| Crystal | Space group | Case | measured | Method | Remark | Result |
|---|---|---|---|---|---|---|
| CoNi6Ge | Amm2 | far pair | - | DFT-HSE06 | - | maximum local spin moment 2.243 Bohr magnetons |
| TiCo2NiSi5 | P3m1, #156 | Mn_Ti, site fraction 1/4 | - | DFT-PBEsol | - | substitution energy 1.0 eV |
| MgYIn | P-62m | - | - | r2SCAN+SOC | - | density of states within about 0.4 eV of the Fermi energy 0.282 states/eV per atom |
| ZrNb2Mo2 | - | (001)-oriented film, film thickness ~9 Å, plane indexed on the ordered lattice, Ta replacing the outermost Mo atoms | - | DFT-PBEsol | - | calculated energy band gap 0.0 eV |
| HfTa2Ge2 | P4/mbm | (100) surface, 3.5 Å film | - | DFT-r2SCAN | - | density of states within about 0.2 eV of the Fermi energy 1.133 states/eV per atom |
| TiTa2NbC4 | P4/mmm, #123 | neutral Nb_Ta, relative to the pure elements, supercell of 32 atoms | - | DFT-HSE06 | doubtful: it includes the strain energy of another functional's geometry | energy of formation 0.2 eV |
| Ti4TaRu5 | P4/mmm, #123 | (101) slab, thickness t = 12.0 Å | - | r2SCAN+SOC | doubtful: it includes the strain energy of another functional's geometry | specific surface energy 3.0 J/m² |
| Rh2Zn | I4/mmm | - | - | PET-OMAD-S (machine-learned potential) | - | polycrystalline shear modulus in the Voigt-Reuss-Hill approximation 107.8 GPa; aggregate Young's modulus Y (VRH) 275.3 GPa; elastic tensor component C11 406.0 GPa; elastic tensor component C12 95.48 GPa; elastic tensor component C13 148.1 GPa; elastic tensor component C33 269.6 GPa |
| YRhAl5 | P4/mmm, #123 | - | - | DFT-PBEsol | - | formation energy from the elements -0.6 eV per atom |
| SrPbSe2 | P4/mmm, #123 | - | - | PET-MAD-S 1.6 (machine-learned potential) | - | formation energy from the elements -1.6 eV per atom |
| chalcopyrite AGSe | I-42d, #122 | Te_Ga, doped with 25% tellurium | undoped AgGaSe2 (I-42d): band gap 1.83 eV | DFT-HSE06 | - | calculated largest Eg near the Fermi energy 0.802 eV; calculated energy separation between the highest filled and lowest empty states 0.802 eV; net spin magnetization integrated over the cell 1 Bohr magnetons; maximum local spin moment 0.296 Bohr magnetons |
| Ba3Os2RuRh3P6 | F222, #22 | - | - | DFT-r2SCAN | - | volume 20 Å³ per atom |
| VMo2 | C2/m | (001) surface, 13.1 Å film | - | DFT-HSE06 | doubtful: it includes the strain energy of another functional's geometry | specific surface energy 3.2 J/m² |
| BaCaCuO3 | C2/m, #12 | (100) slab, thickness t = 18.6 Å | - | DFT-HSE06 | - | calculated energy band gap 0.0 eV |
| Nb4CuGaC2 | P-6m2 | (11-20) surface, 6.2 Å film | - | DFT-HSE06 | - | electron work function 3.4 eV |
| Y8As3Te4S | R-3m, #166 | - | - | PET-OMat-S (machine-learned potential) | - | polycrystalline shear modulus in the Voigt-Reuss-Hill approximation 37.18 GPa; aggregate Young's modulus Y (VRH) 94.09 GPa; elastic tensor component C11 113.3 GPa; elastic tensor component C12 35.60 GPa; elastic tensor component C13 50.04 GPa; elastic tensor component C33 103.7 GPa |